First-principles data

ScVGe2 (Pmn21), (100) surface, 3.7 Å film by PET-OMat-S (machine-learned potential) -> surface formation energy 1.20 J/m²